Simulation summary

| crystal | system | functional | remark | net areal density of Mo atoms added per cycle at 100 °C [atoms/nm²] |
|---|---|---|---|---|
| thermal ALD of Mo on Mo(110) using CpMo(CO)3H followed by O2 and then NH3 | doses: 10 Pa for 2 s then 100 Pa for 10 s then 100 Pa for 10 s, with 5 s purges | a mean-field microkinetic model on RPBE//rev-vdW-DF2 (worse than guessing on published processes) | this model missed its lab check; the model has no sink for the precursor's carbon, so any that stays limits growth; saturation is unsure, as dense layers rebuild the surface; no growth of Mo, with solid Mo4O11 favoured; that may be false, as this functional puts deposition too far uphill | 0.00 |